Simulation summary

PBEsol run on Ga2GeN in P63/mmc, under an applied pressure of 12 GPa finished: volume = 13 Å³/atom
PBEsol+DMFT run on Ti6Ga2S in Fm-3m finished: largest lasting moment of a d shell in the paramagnet = 0.118 μB, largest instantaneous moment of a d shell = 1.652 μB
r²SCAN+D3(BJ)-ATM run on C8H26Al2N4 in P-1, biaxial ε∥ = +2%, (001) plane finished: hole mass (harmonic mean over directions) = 3.236 m_e, energy relative to the unstrained cell = 0.352 meV/atom, mean in-plane stress, positive in tension = 0.326 GPa
PET-MAD-S 1.6 (machine-learned potential) run on SnCs2Cl2At2 in I4/mmm finished: volume = 44 Å³/atom
TASK run on Au3Cu2La2 in C2/m, constrained to the La2Pd2Au3 lattice finished: density of states within about 0.2 eV of the Fermi level = 0.552 states/eV per atom
RPA@r²SCAN run on AuSr2Sb in Fm-3m finished: formation energy = -1.0 eV/atom
r2SCAN run on Pb2ZnMg3S4Se2 in P1, biaxial ε∥ = -1.5%, (001) plane finished: volume = 26 Å³/atom
r²SCAN+D3(BJ) run on CH4Bi2O in P-421m, under an applied pressure of 3 GPa finished: density of states within about 0.4 eV of the Fermi level = 0.172 states/eV per atom
r2SCAN run on Cd3Pu in Pm-3m (remark: not the ground state) finished: density of states within about 0.4 eV of the Fermi level = 1.657 states/eV per atom, largest spin moment on one atom = 5.574 μB
LDA run on Al3P2As in P3m1 (remark: without LO-TO splitting) finished: highest zone-center phonon = 440 cm-1
r2SCAN run on AgAlSnTe4 in I-4 finished: hole mass (harmonic mean over directions) = 0.265 m_e
MACE-MPA-0 (machine-learned potential) run on IrCo7 in P-6m2 finished: volume = 11 Å³/atom
r2SCAN run on Mo6Ti3Hf5 in Pm finished: density of states within about 0.4 eV of the Fermi level = 1.194 states/eV per atom
r²SCAN+rVV10 run on Cu4Co4Ru in I4/mmm (remark: doubtful: it includes the strain energy of another functional's geometry) finished: formation energy = 0.2 eV/atom
r2SCAN run on MoN in P63/mmc, +1.5% shear deformation between [0001] and [11-20] finished: mean distance to the nearest neighbour = 2.143 Å, shortest distance from N to its first shell of neighbours = 2.124 Å, longest distance from N to its first shell of neighbours = 2.226 Å
r2SCAN run on BiCu2Ca2Sb in P-4m2 finished: bulk modulus = 57 GPa